First-principles data

Compound	Symmetry	System	Theory	Remark	Result
trigonal S4Ta2Zn	P-3m1	Cd atom occupying a Zn lattice site (Cd_Zn), 1 out of 4	PBE+D3(BJ)	-	lattice parameter a 3.360 Å; lattice parameter c 12.27 Å; ⟨d⟩ from the doped site to its 6 NNs 2.607 Å; volume change per atom 1.677 %
monoclinic C2Hf3N	C2/m	(100) face, 13.7 Å thick	PET-MAD-S 1.6 (machine-learned potential)	-	specific surface energy 1.65 J/m2
Mg2Ge (magnesium germanide)	-	(111) surface slab, about 11 Å thick, with calcium in place of the outermost magnesium	DFT (PBEsol)	doubtful	electron work function 2.02 eV
thortveitite-type Sc2Ge2O7	C2/m	-	DFT (PBE)	-	average distance between Ge and its 4 nearest neighbours 1.770 Å
orthorhombic AlGa2InN10Sc6	Amm2	-	r2SCAN meta-GGA	-	average distance between In and its 6 nearest neighbours 2.264 Å
diamond (carbon)	-	(110) face, 20.1-Å-thick slab passivated with hydrogen	DFT (PBEsol)	-	surface energy referenced to the bulk and molecular H2 -0.798 J/m2
AgAu	-	(11-20) surface slab, slab thickness ca. 9 Å, Miller indices {110} in the underlying cubic lattice, Pd substitution at the outermost Ag positions	DFT (PBEsol)	-	N(E) within ~0.2 eV of EF 0.344 states/eV per atom
HfZr3O8	Pmm2	neutral O vacancy (site 2 of 6), 24-atom cell, from the pure elements	DFT (PBE)	doubtful: it includes the strain energy of another functional's geometry	energy of formation 5.82 eV